DFT results

Ar at the Σ13 symmetric tilt grain boundary of bcc Mo with boundary plane (431) and tilt axis [1̄11], substituting on the most open Mo site, one solute atom per 1.01 nm² by r2SCAN (remark: this method missed its lab check) → segregation energy relative to a substitutional site in bulk Mo (negative = favorable segregation) -1.92 eV